Computed values

- ordered Ga$_{0.5}$Al$_{0.5}$P (space group Cm, monoclinic): DFT-PBEsol V/N 20 Å³ per atom
- Y$_4$C$_2$SbP (space group P$\bar{6}$m2, hexagonal), constrained to the Sc$_4$C$_2$SbP lattice: DFT-r2SCAN theoretical VBM–CBM gap 0.0 eV